| crystal | symmetry | case | theory | remark | result |
|---|---|---|---|---|---|
| cubic boron phosphide | - | substitutional tin on the phosphorus site | r2SCAN with HSE06 band edges | a further charge may be stable; this method missed its lab check | highest stable charge 0.00 e; lowest stable charge -1 e |
| pristine Ir(111) | - | C atom (bonded to 2 H, C and S) of intact adsorbed EtSH, adsorbed at a surface density of 0.98 × 10¹⁴ per cm² | PBEsol ΔSCF on r2SCAN+rVV10 geometries | its lab check passed, but had no case like this | core-level C 1s binding energy (from the Fermi level, calibrated to one measured line) 284.87 eV |
| a-InGaZnO$_{4}$ model prepared by cooling at 3 K/ps | - | In atom (neighbours O at 2.08, 2.08, 2.10, 2.17 and 2.24 Å; nearest metal Zn at 2.89 Å), defect-free quenched configuration #1 | r2SCAN ΔSCF | not checked against measurements; a learned potential made the glass | core-level In 3d binding-energy shift (relative to its element's mean in the defect-free film) 0.23 eV |
| gas-phase dissociative ionization e⁻ + SeCl(OMe) → Se(OMe) + Cl⁺ + 2 e⁻ | - | - | B2GP-PLYP-D3(BJ)//ωB97X-D3(BJ) | not checked against measurements | thermochemical threshold energy at 0 K 15.45 eV |
| Al | Fm-3m | free-standing 0.87 nm diameter [100] nanowire, 15 atoms per repeat, 300 K, current along the wire | RPBE on rescaled r2SCAN geometries | not checked against measurements | ballistic conductance 7.74 G₀; ballistic conductance per cross-sectional area 0.968 ×10¹⁵ S/m²; ratio to the bulk's ballistic conductance per area 0.634; ratio to the bulk's conductivity (at the same constant relaxation time) 0.418 |
| surface reaction H$_{2}$* + O* → OH* + H* on the Si-terminated tetragonal WSi$_{2}$(112) surface | - | - | optB88-vdW//rev-vdW-DF2 | the same calculation in rev-vdW-DF2 missed its lab check; the surface itself rearranges | activation barrier from the separately adsorbed reactants 0.81 eV |
| Ruddlesden-Popper Sr3Ti2O7 | - | (001) film at +0.5% biaxial strain, space group I4/mmm | r2SCAN+rVV10 | not checked against measurements | mean bond length of Sr 2.693 Å; shortest bond of Sr 2.469 Å; effective coordination number of Sr 9.7; largest displacement of Sr from its ideal site 0.01 Å; mean bond length of Ti 1.957 Å; shortest bond of Ti 1.946 Å |
| bare W(110) | - | reaction Hf(NMe2)4 → Hf(NMe2)3* + NMe2* (Hf(NMe2)4 = tetrakis(dimethylamido)hafnium) at a full inhibitor layer of 3-hexyne (bound by hexyne → C6H9* + ½ H2; 3.4 per nm²), less one molecule per cell,, 1.48 nm² cell, gas at 10 Pa | transition-state theory on rev-vdW-DF2//r2SCAN+rVV10 | not checked against measurements; the product can fall back, so it assumes a further step that takes 1 s; with estimated vibrations | log10 of the net rate per site in s⁻¹, ignoring competing reactions (150 °C) -18.9; log10 of the net rate per site in s⁻¹, ignoring competing reactions (250 °C) -19.1; log10 of the net rate per site in s⁻¹, ignoring competing reactions (350 °C) -19.2 |
| the gas-phase reaction Hacac → CH3CCC(CH3)O + H2O | - | Hacac: acetylacetone (enol) | transition-state theory on r2SCAN-D4//PBE0-D3(BJ) with Lindemann falloff | the same calculation in ωB97M-V missed its lab check on main-group rates | log10 of the rate constant in s⁻¹ (300 °C, in 100 Pa of N2) -20.0 |
| (Ca, Ti)-codoped w-GaN with Ca on 8.33% and Ti on 8.33% of cation sites | - | (0001) film, -2% biaxial strain, one Ga$_{40}$Ca$_{4}$Ti$_{4}$N$_{48}$ SQS, single-domain | r2SCAN+rVV10 | not checked against measurements | piezoelectric constant e33 0.84 C/m²; piezoelectric constant e31 -0.49 C/m²; piezoelectric constant e15 -0.43 C/m²; piezoelectric constant e31,f of a clamped film -0.78 C/m² |
| gaseous CMe | - | name: methylcarbon | ωB97M-V without VV10//ωB97X-D3(BJ) | - | dipole moment 2.65 D |
| BI$_{3}$ adsorbed on the Mo(321) surface | - | - | detailed balance with unit sticking on RPBE//rev-vdW-DF2 | the same calculation in rev-vdW-DF2 missed its lab check on binding energies; an adsorbate has partly split; some starts fell apart, so it may be short-lived | log10 of the desorption rate constant in s⁻¹ (200 °C) 8.6; log10 of the desorption rate constant in s⁻¹ (300 °C) 9.8; log10 of the desorption rate constant in s⁻¹ (400 °C) 10.7 |